Simulation summary

According to PBEsol on HSE06 geometries, Nb on Hf's site next to Y on Hf's site in monoclinic HfO2 in P21/c (charge -1, spin 1/2, about C1 symmetry, nucleus: O with 3 Hf at 2.10 to 2.28 Å and 1 Nb at 2.22 Å, 2.22 Å from the atom with the most spin) has an a_iso(¹⁷O) of 0.96 MHz, an anisotropic part b of the ¹⁷O hyperfine interaction (A∥ = a_iso + 2b) of -3.42 MHz and a local spin population from Voronoi analysis of 0.034 electrons.